DFT results

Compound; Theory; Remark; Log10 of the desorption rate constant in s⁻¹ (200 °C); Log10 of the desorption rate constant in s⁻¹ (300 °C); Log10 of the desorption rate constant in s⁻¹ (400 °C)
Al(CH2CHCH2)(C2H5)2 on Al/Ni-terminated NiAl(110); detailed balance with unit sticking on rev-vdW-DF2; this method missed its lab check on binding energies; 3.1; 5.7; 7.6
MoOBr2(ads) on Mo(321); detailed balance with unit sticking on rev-vdW-DF2; "this method missed its lab check on binding energies; a pose with a barely broken bond is lower; some starts fell apart, so it may be short-lived"; -49.0; -37.2; -28.9
I2 on Si-terminated hexagonal MoSi2(10-11); detailed balance with unit sticking on r2SCAN+rVV10//rev-vdW-DF2; "the same calculation in rev-vdW-DF2 missed its lab check on binding energies; some starts fell apart, so it may be short-lived"; 5.9; 7.6; 8.7
SiI3OC(CH3)(CHC(CH3)(O)) adsorbed on Ni/Si-terminated NiSi(111); detailed balance with unit sticking on rev-vdW-DF2; "this method missed its lab check on binding energies; a lower, chelated state may have been missed"; -4.9; -0.6; 2.4
TiF4 on the Si-terminated C49-TiSi2(021) surface (a < c < b); detailed balance with unit sticking on optB88-vdW//rev-vdW-DF2; the same calculation in rev-vdW-DF2 missed its lab check on binding energies; 11.6; 12.1; 12.5
Ir(EtCp)(CO)2 adsorbed on Ir(111); detailed balance with unit sticking on rev-vdW-DF2; this method missed its lab check on binding energies; -19.4; -12.6; -7.9
NbBr4(ads) on NbSi2(10-12) with Si termination; detailed balance with unit sticking on r2SCAN+rVV10//rev-vdW-DF2; the same calculation in rev-vdW-DF2 missed its lab check on binding energies; -15.8; -9.9; -5.7
TiF3 adsorbed on N/Ti-terminated TiN(100); detailed balance with unit sticking on RPBE//rev-vdW-DF2; the same calculation in rev-vdW-DF2 missed its lab check on binding energies; 2.9; 5.5; 7.3